trigonal niobium digermanide (NbGe$_2$) (space group P3$_2$12), neutral Nb antisite on the Ge site, supercell of 27 atoms
functional: PBEsol
mean outward shift of the defect site's first shell of neighbours: 0.015 Å
largest shift of a host atom: 0.102 Å